DFT results

[DFT-PBEsol] RuRh3 [Pm-3m]: enthalpy of formation = 0.04 eV per atom